AlI$_3$(ads) → AlI$_2$(ads) + I(ads) on Me-amd-precovered (2.5 nm⁻²) Al/Sc-terminated Al$_3$Sc(111), 2.03 nm² cell, Me-amd: N,N'-dimethylacetamidinate by RPBE//rev-vdW-DF2 (remark: the clean surface's cell may differ in width) => TS energy shift, covered minus clean surface, gas-referenced 1.03 eV
bond-breaking step SiH$_4$* → SiH$_3$* + H* on iodine-precovered molybdenum (110), 6.2 I nm⁻², 1.12 nm² cell by optB88-vdW//rev-vdW-DF2 (remark: the same calculation in rev-vdW-DF2 missed its lab check on clean surfaces' barriers; the saddle is mainly another motion than the bond's breaking; the clean surface's value is doubtful; it binds differently on the clean surface) => TS energy shift, covered minus clean surface, gas-referenced 2.13 eV
reaction CH$_3$CH$_2$I* → C$_2$H$_5$* + I* on Rh(111) precovered with 1.3 hfac per nm², 1.57 nm² cell, hfac: hexafluoroacetylacetonate by optB88-vdW//rev-vdW-DF2 (remark: the same calculation in rev-vdW-DF2 missed its lab check on clean surfaces' barriers; the clean surface's cell may differ in width; further bonds break past the saddle) => TS energy shift, covered minus clean surface, gas-referenced -0.42 eV
elementary step SiH$_3$Cl* → SiH$_2$Cl* + H* on tetragonal WSi$_2$(112) (Si termination) with CH$_3$ pre-adsorbed at 4.8 per nm², 1.24 nm² cell by rev-vdW-DF2 (remark: this method missed its lab check on clean surfaces' barriers; the surface itself rearranges; the layer rearranges into a higher form than its reference, and a lower one may exist; the clean surface's value is doubtful; it binds differently on the clean surface) => TS energy shift, covered minus clean surface, gas-referenced 1.15 eV
SiH$_3$CH$_3$(ads) → SiH$_2$CH$_3$(ads) + H(ads) on Me-amd-precovered (3.2 nm⁻²) Co/Si-terminated CoSi(100), 1.56 nm² cell, Me-amd: N,N'-dimethylacetamidinate by r2SCAN+rVV10//rev-vdW-DF2 (remark: the same calculation in rev-vdW-DF2 missed its lab check on clean surfaces' barriers; the layer has a lower arrangement that the search missed; the slab's lower magnetic state isn't used; the clean surface's cell may differ in width) => TS energy shift, covered minus clean surface, gas-referenced 1.15 eV
fragmentation of surface-bound SiH$_3$N(CH$_3$)$_2$ into N(CH$_3$)$_2$ and SiH$_3$ adsorbates on Si-terminated TaSi$_2$(10-12) after preadsorption of 7.9 × 10¹⁴ Br atoms/cm², 1.53 nm² cell by r2SCAN+rVV10//rev-vdW-DF2 (remark: the same calculation in rev-vdW-DF2 missed its lab check on clean surfaces' barriers; the layer has a lower arrangement that the search missed; the saddle has no imaginary mode on a rigid slab; the surface itself rearranges; the layer rearranges into a higher form than its reference, and a lower one may exist; may include a further rebuilding of the surface; a lower path, on which other bonds change too, may exist; it binds differently on the clean surface) => TS energy shift, covered minus clean surface, gas-referenced 4.71 eV
the reaction HCOOH* → HCOO* + H* on Ir(211) precovered with 1.6 acac per nm², 1.82 nm² cell, acac: acetylacetonate by r2SCAN+rVV10//rev-vdW-DF2 (remark: the same calculation in rev-vdW-DF2 missed its lab check on clean surfaces' barriers; the layer has a lower arrangement that the search missed; counts from the reactant's rearranged layer; the top may be too high, as its layer is in a higher form than the reactant's; the search may have missed a lower arrangement of the layer; the clean surface's cell may differ in width) => TS energy shift, covered minus clean surface, gas-referenced 0.20 eV
reaction Ni(Me-amd)2* → Ni(CH3NC(CH3)NCH2)(Me-amd)* + H* on Al/Ni-terminated NiAl(110) precovered with 12.2 Al per nm², 1.64 nm² cell, Me-amd: N,N'-dimethylacetamidinate by RPBE//rev-vdW-DF2 (remark: the surface itself rearranges; the clean surface was searched harder than the layer; it binds differently on the clean surface) => TS energy shift, covered minus clean surface, gas-referenced -1.60 eV
decomposition of surface-bound CH$_3$CH$_2$OH to surface-bound CH$_2$CH$_2$OH and H on Ru(0001) with 2.9 coadsorbed CH$_2$CHCH$_2$ per nm², 1.02 nm² cell by r2SCAN+rVV10//rev-vdW-DF2 (remark: the same calculation in rev-vdW-DF2 missed its lab check on clean surfaces' barriers; it binds differently on the clean surface) => TS energy shift, covered minus clean surface, gas-referenced 0.47 eV
the reaction SiH2Cl2* → SiHCl2* + H* on Ni/Si-terminated NiSi(111) precovered with 0.6 iPr-dad per nm², 1.54 nm² cell, iPr-dad: 1,4-diisopropyl-1,4-diazabutadiene by RPBE//rev-vdW-DF2 (remark: the clean surface's cell may differ in width; it binds differently on the clean surface) => TS energy shift, covered minus clean surface, gas-referenced 0.13 eV
elementary step SiHCl$_3$* → SiCl$_3$* + H* on tetragonal MoSi$_2$(112) (Si termination) with C$_6$H$_6$ pre-adsorbed at 1.8 per nm², 1.65 nm² cell by RPBE//rev-vdW-DF2 (remark: only an estimate, as no saddle converged; the clean surface's cell may differ in width) => TS energy shift, covered minus clean surface, gas-referenced 0.10 eV
SiHCl$_3$* → SiCl$_3$* + H* on NiSi$_2$(111), Si-terminated, 7.8 CO nm⁻² precoverage, 1.15 nm² cell by optB88-vdW//rev-vdW-DF2 (remark: the same calculation in rev-vdW-DF2 missed its lab check on clean surfaces' barriers; the layer has a lower arrangement that the search missed; counts from the reactant's rearranged layer; the top may be too high, as its layer is in a higher form than the reactant's; the layer is metastable; only an estimate, as no saddle converged; it binds differently on the clean surface) => TS energy shift, covered minus clean surface, gas-referenced 1.54 eV
dissociation of adsorbed SiH$_3$CH$_3$ into adsorbed SiH$_2$CH$_3$ and adsorbed H on Ni-terminated δ-Ni$_2$Si(100), axes ordered b < a < c, at a CH$_3$ precoverage of 7.6 nm⁻², 1.05 nm² cell by rev-vdW-DF2 (remark: this method missed its lab check on clean surfaces' barriers; the layer rearranges into a higher form than its reference, and a lower one may exist; the search may have missed a lower arrangement of the layer; getting through the layer probably has a higher barrier; it binds differently on the clean surface) => TS energy shift, covered minus clean surface, gas-referenced 1.88 eV
the reaction CoH(PF3)4* → Co(PF3)4* + H* on Si-terminated CoSi2(111) precovered with 6.1 Si per nm², 1.49 nm² cell by r2SCAN+rVV10//rev-vdW-DF2 (remark: the same calculation in rev-vdW-DF2 missed its lab check on clean surfaces' barriers; the barrier may be too low, as DFT didn't follow the whole path; the clean surface's cell may differ in width) => TS energy shift, covered minus clean surface, gas-referenced -0.56 eV
the reaction Ti(N(CH3)2)4* → Ti(CH3NCH2)(N(CH3)2)3* + H* on Si-terminated C54-TiSi2(111) precovered with 8.8 Cl per nm², 1.82 nm² cell by optB88-vdW//rev-vdW-DF2 (remark: the same calculation in rev-vdW-DF2 missed its lab check on clean surfaces' barriers; the layer has a lower arrangement that the search missed; the surface itself rearranges; the layer rearranges into a higher form than its reference, and a lower one may exist; may include a further rebuilding of the surface; the clean surface was searched harder than the layer; it binds differently on the clean surface) => TS energy shift, covered minus clean surface, gas-referenced 1.19 eV
SiHCl$_3$* → SiHCl$_2$* + Cl* on Mo$_3$Si(110), Si-terminated, 3.0 CO nm⁻² precoverage, 1.35 nm² cell by r2SCAN+rVV10//rev-vdW-DF2 (remark: the same calculation in rev-vdW-DF2 missed its lab check on clean surfaces' barriers; DFT didn't follow the whole path; the clean surface's value is doubtful) => TS energy shift, covered minus clean surface, gas-referenced 0.05 eV
reaction Cu(hfac)(vtms)* → Cu(CF3C(O)CC(CF3)O)(vtms)* + H* on Al-terminated θ-CuAl2(001) precovered with 15.9 Al per nm², 1.83 nm² cell, hfac: hexafluoroacetylacetonate, vtms: vinyltrimethylsilane, SiC5H12 by rev-vdW-DF2 (remark: this method missed its lab check on clean surfaces' barriers; the barrier may be far too high, as the path may not begin at the reactant's lowest pose; the clean surface was searched harder than the layer) => TS energy shift, covered minus clean surface, gas-referenced 1.16 eV
SiH$_3$N(CH$_3$)$_2$* → SiH$_2$N(CH$_3$)$_2$* + H* on Ru/Si-terminated CsCl-type RuSi(110) with 14.4 Si/nm² preadsorbed, 0.97 nm² cell by r2SCAN+rVV10//rev-vdW-DF2 (remark: the same calculation in rev-vdW-DF2 missed its lab check on clean surfaces' barriers; the surface itself rearranges; it binds differently on the clean surface) => TS energy shift, covered minus clean surface, gas-referenced 2.33 eV